Simulation summary

formula  space group  case  theory  result  lab value
Sc9Ti16N30  C2/m  -  r²SCAN  ρ 4.40 g cm⁻³; decomposition energy ΔEd (compound minus competing phases) 64 meV/atom; E_coh per atom 6.44 eV per atom; DOS(EF) 0.08 per eV per atom  -
polar orthorhombic HfO2  Pca2_1, orthorhombic  (210) surface plane  r²SCAN  surface energy γ 1.57 J m-2  -
MoS2  I-42d  -  r2SCAN+D4  ρ 3.68 g cm⁻³; decomposition energy ΔEd (compound minus competing phases) 654 meV/atom; DOS(EF) 0.23 per eV per atom  MoS2 (molybdenite, P63/mmc): density 5.06 g/cm³
InGe  P-3m1  -  r²SCAN  cell volume per atom 27.1 Å3/atom  -